Relaxed structures from a DFT study of the gas-phase protolysis WCl6 + PH3 → W(PH2)Cl5 + HCl

They can include metastable forms and fragments. Learned potentials proposed many of the starting structures.

A free molecule (5 Cl, 2 H, 1 P and 1 W atoms, singlet), relaxed in ωB97X-D3(BJ):
9
pbc="F F F"
W -0.501 -0.056 -0.585
Cl -0.764 -0.896 -2.678
Cl 0.324 2.008 -1.014
Cl -2.605 0.814 -0.592
Cl 1.616 -1.075 -0.914
Cl -1.242 -1.776 0.685
P 0.505 0.476 1.523
H 1.716 1.176 1.372
H 0.951 -0.672 2.203
